Hf3C2Sb (P63/mmc), Va_Hf⁰ (3-fold site), 48-atom host supercell, chemical potentials taken from the elemental phases by r²SCAN+D3(BJ)+SOC (remark: doubtful: it includes the strain energy of another functional's geometry) → formation enthalpy 4.13 eV